Simulation summary

Calculations on In2GaN3 [P-3m1] (-0.75% uniaxial strain along [0001]) with PET-OMat-S+D3(BJ) (machine-learned potential) yield a κ_l,avg (300 K) of 4.466 W/m·K, an in-plane (⊥ c) lattice thermal conductivity at 300 K of 4.255 W/m·K, a c-axis κ_lat at 300 K of 4.890 W/m·K and a directionally averaged lattice thermal conductivity at 300 K without isotope scattering of 4.472 W/m·K.
Calculations on monoclinic Co3Ag2Sn [#12] with DFT (PBEsol) (remark: without LO-TO splitting) yield a highest Γ-point phonon frequency of 246 cm^-1.
Calculations on AgIn3As2S2 [P-4m2] (at 1.5 GPa) with hybrid DFT (HSE06) yield a calculated minimum direct band gap of 0.740 eV.
With WC, we obtain for hexagonal Ti4C2GeAl [#187] an electronic density of states near the Fermi level (within about 0.2 eV) of 0.393 states/eV per atom.
Calculations on rhombohedral LaNi [#166] with hybrid DFT (HSE06) yield a volume of 26.4 Å^3/atom.
With DFT (r2SCAN), we obtain for Pb2Sb2O4BrCl [Amm2] (+1.6% uniaxial strain along [001], other dimensions held) a lowest q = 0 optical phonon frequency ν_opt (minus sign if imaginary) of 54.11 cm^-1, a mean high-frequency relative permittivity of 5.282 and an isotropically averaged refractive index n(λ → ∞) of 2.298.
Calculations on HgPbSn2Te4 [P2/m] with DFT (r2SCAN) yield a heat of formation of -0.26 eV atom⁻¹.
With MACE-MPA-0 (machine-learned potential), we obtain for rhombohedral TiNb2GaC3 [#160] a heat of formation of -0.09 eV atom⁻¹.
Calculations on trigonal SrCr2Sb2 [#164] with HSE12s yield a bulk modulus B_0 of 45 GPa.
Calculations on BeCu2Cl4 [I-42m] with GFN1-xTB (tight binding) yield a volume of 21.5 Å^3/atom.
Calculations on CsBrF2 [Pnnm] with DFT (PBEsol) yield a mean high-frequency relative permittivity of 2.380 and an isotropically averaged refractive index n(λ → ∞) of 1.543.
Calculations on monoclinic Si2S3O [#5] ((010)-plane biaxial strain: +3%, cell clamped out of plane) with DFT (PBEsol) yield a lowest q = 0 optical phonon frequency ν_opt (minus sign if imaginary) of 92.75 cm^-1.